Calculations on Gd2AgAu2 (space group I4mm) with DFT (r2SCAN) yield a largest atomic moment of 7.17 μB, a magnetisation of 0.00 T, a size of the spin polarisation at Fermi level of 0.0 % and a lead of parallel spins over the best other order of -17 meV per magnetic atom.